Calculated properties

Within hybrid DFT (HSE06), a tantalum–vacancy defect pair (TaHf–VO) in ordered Hf0.5Zr0.5O2 in No. 7 (polar orthorhombic phase, Hf and Zr in alternate (001) planes, charge 0, spin 1/2, on the O site with 2 Hf and 2 Zr at a mean 2.19 Å, about C1 symmetry, nucleus: Ta with 6 O at 2.03 to 2.18 Å, part of the defect and with the most spin) (remark: transition-metal guests' couplings missed their lab check; much of the isotropic part may be the PAW potential's error; the PAW potential made test molecules' isotropic parts too large; the orbital term is left out, and may be large; the isotropic part lacks core polarization; in a test radical the isotropic part was over 25% off the all-electron value) is found to have a principal ¹⁸¹Ta hyperfine value (smallest in size) of -169 MHz, a principal ¹⁸¹Ta hyperfine value (middle in size) of -237 MHz and a principal ¹⁸¹Ta hyperfine value (largest in size) of -381 MHz.